## interstitial O in the subsurface of Si-terminated NbSi2(10-12), O adlayer at 4.9 at./nm² (5 at./cell), most weakly held atom buried at its energetically preferred site no more than 2.15 Å down, rest of the layer still on the surface
rev-vdW-DF2 results
remark: this method missed its lab check on pure metals
energy difference ΔE with respect to O at the surface adsorption site: 1.55 eV

## O absorbed interstitially just under the (111) surface of Rh, 6 O adatoms per cell (10.6 nm⁻²), the most weakly bound one moved to its preferred site between 2.15 and 4.3 Å deep while the rest remain adsorbed
RPBE on rescaled rev-vdW-DF2 geometries results
remark: the same calculation in rev-vdW-DF2 missed its lab check on pure metals
energy difference ΔE with respect to O at the surface adsorption site: 2.16 eV

## subsurface interstitial O under the Ir(111) surface, the most weakly bound atom of an adsorbed layer of 10.3 O atoms/nm² (6 per cell), with the others left on the surface, most stable site up to 2.15 Å deep
rev-vdW-DF2 results
remark: this method missed its lab check on pure metals
energy difference ΔE with respect to O at the surface adsorption site: 2.12 eV

## subsurface interstitial O under the Ni-terminated δ-Ni2Si(100) surface, axes b < a < c, the most weakly bound atom of an adsorbed layer of 9.6 O atoms/nm² (5 per cell), with the others left on the surface, most stable site up to 2.15 Å deep
r2SCAN+rVV10 on rescaled rev-vdW-DF2 geometries results
remark: the same calculation in rev-vdW-DF2 missed its lab check on pure metals; a host atom moved far off its site; metastable, as a structure with a displaced host atom lies lower; reference state: metastable, as a structure with another adatom moved lies lower
energy difference ΔE with respect to O at the surface adsorption site: 0.52 eV